First-principles data

crystal & space group & functional & result \\
\hline
Fe$_{2}$VY & #123 & r2SCAN & main component V$_{zz}$ of the EFG tensor at Fe -0.78 ×10²¹ V/m²; iron electric field gradient (EFG) asymmetry parameter 0.00 \\
CdCl$_{6}$MgNa$_{2}$ & #146 & r2SCAN & main component V$_{zz}$ of the EFG tensor at Mg 0.044 ×10²¹ V/m²; magnesium electric field gradient (EFG) asymmetry parameter 0.00; Mg quadrupolar coupling constant C$_{Q}$ (absolute value) 0.214 MHz; highest nuclear quadrupole resonance frequency of magnesium 0.064 MHz; main component V$_{zz}$ of the EFG tensor at Cd 0.50 ×10²¹ V/m²; cadmium electric field gradient (EFG) asymmetry parameter 0.00 \\
Au$_{2}$Ca$_{3}$Mg$_{2}$P$_{4}$ & #164 & r2SCAN & main component V$_{zz}$ of the EFG tensor at Mg 0.26 ×10²¹ V/m²; magnesium electric field gradient (EFG) asymmetry parameter 0.00; Mg quadrupolar coupling constant C$_{Q}$ (absolute value) 1.27 MHz; highest nuclear quadrupole resonance frequency of magnesium 0.381 MHz \\
RhF$_{4}$ (rhodium tetrafluoride) & #14 & r2SCAN+rVV10 & main component V$_{zz}$ of the EFG tensor at Rh 19.9 ×10²¹ V/m²; rhodium electric field gradient (EFG) asymmetry parameter 0.39 \\